{"formula": "rock-salt MgO supercell with 2 of its 16 Mg atoms replaced by Ba", "case": "one quasi-random cell, stress-free", "xc": "DFT (LDA)", "remark": "not checked against measurements; the rock-salt cell is partly reconstructed", "energy relative to 0.875 rock-salt MgO + 0.125 rock-salt BaO [meV per formula unit]": 400.0}